Calculated properties

| crystal | symmetry | case | theory | result |
|---|---|---|---|---|
| Li2Mg2TlGaO6 | C2 | +0.75% biaxial strain in the (001) plane | MACE-MPA-0 (machine-learned potential) | energy relative to the unstrained cell 0.881 meV/atom; mean in-plane stress, positive in tension 1.802 GPa |
| WRu2Ni | P4/mmm | +2% uniaxial strain along [001], other dimensions held | MACE-MPA-0 (machine-learned potential) | energy relative to the unstrained cell 6.069 meV/atom; uniaxial stress, positive in tension 6.995 GPa |